First-principles data

compound; symmetry; case; functional; result
BiCuO2; No. 166; -; MACE-MPA-0 (machine-learned potential); V/N 13.7 Å3/atom
Co6TaTi; No. 123; -; r²SCAN; V/N 11.4 Å3/atom
ordered CaSe0.25Te0.75; No. 115; -; PBE+D3; V/N 36.4 Å3/atom
Ruddlesden-Popper ZrSr2O4; -; under biaxial strain of +1.6% in the (001) plane; revTPSS; "reciprocal of the direction-averaged inverse hole effective mass 1.499 m₀; E_strained − E_unstrained 5.719 meV atom⁻¹; average in-plane stress (σxx + σyy)/2 (tensile > 0) 3.745 GPa"